First-principles data

scalar-relativistic ωB97M-V run on an isolated pair of neutral Rb and Ir atoms, lowest electronic state found, relative to the separate atoms (remark: not checked against measurements) finished: interaction energy (0.8 Å apart) = 608.9 eV, interaction energy (0.9 Å apart) = 372.3 eV, interaction energy (1 Å apart) = 229.3 eV